Computed values

Within ωB97M(2)//PBE0-D3(BJ), the gas-phase reaction Ge(NMe2)3(OH) → Ge(NMe2)3 + OH (remark: not checked against measurements) is found to have a ΔH_diss(298 K) of the bond of 435.3 kJ mol⁻¹.
Within ωB97M-V//PBE0-D3(BJ), the gas-phase reaction W(CO)5(NMe3) → W(CO)4(NMe3) + CO (remark: this method missed its lab check) is found to have a ΔH_diss(298 K) of the bond of 161.9 kJ mol⁻¹, a Gibbs free energy change of the reaction at 298 K and 1 bar of 108 kJ mol⁻¹, a Gibbs free energy change of the reaction at 500 K and 1 bar of 71 kJ mol⁻¹ and a Gibbs free energy change of the reaction at 700 K and 1 bar of 34 kJ mol⁻¹.